Calculated properties

Calculations on ruthenium-site platinum in Y-Ru-In compound YRuIn3 (space group Pm-3m) (1 out of 6) with HSE (remark: doubtful) yield a substitution energy E_sub of -1.23 eV.

With GGA-PBEsol, we obtain for Re substituting for Mo (site 2 of 3) in NbVMo6 (space group P4/mmm) (1 in 24) a substitution energy E_sub of -0.23 eV.

Calculations on Ge substituting for O in ferroelectric LiTaO3 (space group R3c) (1 in 24) with GGA-PBEsol yield a substitution energy E_sub of 9.12 eV.

With GGA-PBEsol, we obtain for magnesium-site silver in Mg-Cu-In compound MgCuIn4 (space group I4/mcm) (1 out of 4) a substitution energy E_sub of 0.08 eV.

With GGA-PBEsol, we obtain for Pb substituting for Sn in YZnSn (space group P63/mmc) (1 in 12) a substitution energy E_sub of 0.58 eV.

With r²SCAN+rVV10, we obtain for iron-site copper in ZrFe3B2 (zirconium iron boride) (space group P6/mmm) (1 out of 18) (remark: doubtful: it includes the strain energy of another functional's geometry) a substitution energy E_sub of 0.89 eV.

Calculations on Ga substituting for In in Th2Pd2In (space group P4/mbm) (1 in 6) with r²SCAN yield a substitution energy E_sub of 0.23 eV.

Calculations on zinc-site aluminum (next to 8 Ca) in Ca-Au-Zn compound Ca6AuZn5 (space group C2/m) (1 out of 15) with vdW-DF-cx (remark: doubtful: it includes the strain energy of another functional's geometry) yield a substitution energy E_sub of -0.33 eV.

Calculations on zirconium-site tantalum in Zr2RuPt3Si4 (zirconium ruthenium platinum silicide) (space group P-4m2) (1 out of 8) with r²SCAN+SOC (remark: doubtful: it includes the strain energy of another functional's geometry) yield a substitution energy E_sub of 1.99 eV.

Calculations on Sb substituting for Bi (site 1 of 2) in BiS2 (space group C2/m) (1 in 12) with HSE06+D3(BJ) (remark: doubtful: it includes the strain energy of another functional's geometry) yield a substitution energy E_sub of 0.37 eV.

Calculations on niobium-site molybdenum in Nb-Cr-Fe compound Nb2Cr3Fe (space group R-3m) (1 out of 8) with TM (remark: doubtful: it includes the strain energy of another functional's geometry) yield a substitution energy E_sub of 0.37 eV.

With PET-OMat-S (machine-learned potential), we obtain for phosphorus-site cobalt (site 1 of 5) in BeP2 (beryllium phosphide) (space group C2/c) (1 out of 48) a substitution energy E_sub of 2.93 eV.